Simulation summary

1. cubic zirconium monophosphide, neutral Va_Zr, 32-atom cell: GGA-PBEsol N(E) within ~0.4 eV of E_F 0.432 states/eV per atom
2. HfZrCN [R3m], Pb substituting for Zr, 25% Pb: GGA-PBE N(E) within ~0.4 eV of E_F 0.275 states/eV per atom